Calculated properties

According to DFT (r2SCAN), Mo4Hf9Ge (P6_3/mmc, hexagonal) has a ΔHf of -0.23 eV per atom.